DFT-r2SCAN gives AlSiTe3 (R-3, #148) a net spin moment of 0.0 μB/atom.
r²SCAN+DMFT at 600 K with a fixed double counting gives Ni3B (Pnma) a magnetic-ion share of the DMFT DOS at the gap edge where that share is smaller (0 if gapless or if a wide band sets the gap) of 0.00 %.